First-principles data

Task: estimate the DFT (PBEsol) result for hexagonal LiRh in P-6m2, no. 187 (-3% biaxial strain in the (0001) plane, other dimensions held) (remark: without LO-TO splitting).
Answer: ω_max(Γ) 459 1/cm

Task: estimate the MACE-MPA-0 (machine-learned potential) result for Ti3Al5 in Pmmm (-1.5% biaxial strain in the (001) plane).
Answer: E(ε) − E(0) 4.801 meV atom⁻¹ and direction-averaged in-plane stress σ_ip (positive for tension) -3.340 GPa

Q: What does CHGNet 0.3.0 (machine-learned potential) give for tetragonal Zn2SeS in P-4m2, no. 115?
A: The mean atomic volume is 21.8 A^3/atom.

Task: estimate the DFT (PBE) result for cubic KAlO2 in Fd-3m, no. 227.
Answer: calculated direct band gap 2.935 eV

Q: What does DFT (PBEsol) give for orthorhombic V2NbMoO8 in Cmmm, no. 65 (+1.6% uniaxial strain along [001])?
A: The distance from V to its farthest first-shell neighbor is 1.968 Å and the mean transverse normal strain is -0.455 %.

Q: What does DFT (PBEsol) give for tetragonal Sr2TiSnO6 in P4/mmm, no. 123 (remark: doubtful)?
A: The harmonic mean of the directional hole effective masses is 1.068 mₑ.

Task: estimate the DFT (PBE) result for a sheet of W3S4Se2 (+3% uniaxial strain along a shortest lattice vector).
Answer: calculated direct band gap 1.741 eV

Task: estimate the DFT (PBEsol) result for an atomically thin sheet of HfSe2 (+0.5% biaxial strain in its plane).
Answer: ionisation energy 6.36 eV

Task: estimate the HSE06@PBE result for cubic RbKMg2F6 in Fm-3m, no. 225.
Answer: calculated VBM–CBM gap 9.13 eV

Task: estimate the DFT (PBEsol) result for rhombohedral CuTiO2 in R3m, no. 160.
Answer: electronic density of states near the Fermi level (within about 0.2 eV) 0.475 states/eV per atom and mean magnitude of the group velocity on the Fermi surface 3.193 10⁵ m/s

Task: estimate the GLLB-SC result for orthorhombic Zn2CdO3 in Cmc2_1, no. 36 (+1% biaxial strain in the (001) plane).
Answer: calculated VBM–CBM gap 1.62 eV

Q: What does DFT (PBEsol) give for rhombohedral SnSi4C5 in R3m, no. 160 (-1.5% biaxial strain in the (10-10) plane)?
A: The average electron effective mass is 0.36 mₑ.